First-principles data

The (11-20) surface of IrPd5 (P-6m2) (6.8 Å film) was studied in r2SCAN meta-GGA, where its D(E) averaged from about 0.2 eV below to about 0.2 eV above EF equals 1.823 states/eV per atom.

Within HSE06 hybrid DFT, the (100) surface of Sr2Mn3As2O2 (I4/mmm) (5.8 Å film) is found to have a D(E) averaged from about 0.2 eV below to about 0.2 eV above EF of 0.164 states/eV per atom, a spin polarization around the Fermi energy of 88.05 % and a largest atomic spin magnetic moment of 4.034 μB.

Within HSE06 hybrid DFT, a (001) slab of Nb₄CrN₅ (I4/m, no. 87) (6.5 Å film) is found to have a D(E) averaged from about 0.2 eV below to about 0.2 eV above EF of 0.223 states/eV per atom, a spin polarization around the Fermi energy of 34.77 % and a largest atomic spin magnetic moment of 3.144 μB.

Within r2SCAN meta-GGA, a (11-20) slab of Ru₃Ni (P-6m2, no. 187) (8.0 Å film) is found to have a D(E) averaged from about 0.2 eV below to about 0.2 eV above EF of 1.349 states/eV per atom.

Within HSE06 hybrid DFT, a (010) slab of SnSi₃C (Imm2, no. 44) (3.8 Å film) is found to have a D(E) averaged from about 0.2 eV below to about 0.2 eV above EF of 0.151 states/eV per atom.

The (0001) surface of Sc4HfAl2 (R-3m) (7.3 Å film) was studied in r2SCAN+SOC, where its D(E) averaged from about 0.2 eV below to about 0.2 eV above EF equals 1.476 states/eV per atom.

A (110) slab of CoPt₄Zn (P4/mmm, no. 123) (5.8 Å film) was studied in PBEsol+SOC, where its D(E) averaged from about 0.2 eV below to about 0.2 eV above EF equals 1.162 states/eV per atom, its largest atomic spin magnetic moment equals 2.024 μB and its largest single-atom μ_orb (magnitude) equals 0.150 μB.

Within DFT (PBEsol), a (110) slab of AgAl₈ (I4/mmm, no. 139) (12.1 Å film) (remark: doubtful) is found to have a D(E) averaged from about 0.2 eV below to about 0.2 eV above EF of 0.370 states/eV per atom.

A (311) slab of PtGe₂ (Fm-3m, no. 225) (9.0 Å film) was studied in r2SCAN+SOC, where its D(E) averaged from about 0.2 eV below to about 0.2 eV above EF equals 0.367 states/eV per atom.

A (001) film of ZrTa8Nb2 (about 7 Å thick (on the ordered crystal's own axes)) was studied in DFT (PBEsol), where its D(E) averaged from about 0.2 eV below to about 0.2 eV above EF equals 1.140 states/eV per atom.

A (110) slab of Ti₃Ni₅ (P4/mmm, no. 123) (8.7 Å film) was studied in r2SCAN+rVV10, where its D(E) averaged from about 0.2 eV below to about 0.2 eV above EF equals 0.767 states/eV per atom.

The (001) surface of UAs (Fm-3m) (11.4 Å film) was studied in rVV10, where its D(E) averaged from about 0.2 eV below to about 0.2 eV above EF equals 2.067 states/eV per atom, its spin polarization around the Fermi energy equals 75.44 % and its largest atomic spin magnetic moment equals 2.069 μB.